DFT results

When BSiPN$_4$ (space group R3) is calculated with PBEsol, the atomic volume is 12 Å³/atom.
We ran r²SCAN on ordered In$_{0.2}$Al$_{0.8}$Sb$_{0.2}$As$_{0.8}$ (space group R3m) and found that its E$_f$ is -0.5 eV per atom.
We ran PBEsol on ordered InAs$_{0.4}$Sb$_{0.6}$ (space group R$\bar{3}$m) (remark: without LO-TO splitting) and found that its top zone-centre optical mode is 127 1/cm.
When Mg9InAl2 (space group P4/mmm) is calculated with PBEsol, the mean density of states in a window of roughly ±0.4 eV centred on E$_F$ is 0.417 states/eV per atom.